{"formula": "an O vacancy with added S near the interface of amorphous HfO2 on amorphous SiO2", "case": "1.2 Å into the amorphous HfO2 from interface 1", "xc": "r2SCAN", "remark": "one site in one model; shallow levels aren't counted; the passivant doesn't stay bonded at the defect; the defect moves or rebonds away from this site; includes a wider rearrangement of the stack; a more oxidized form may be more stable", "equilibrium charge state for E_F = E_VBM of a-HfO2 [e]": 6, "stable charge q with the Fermi energy at the amorphous HfO2 conduction-band edge [e]": 0.00}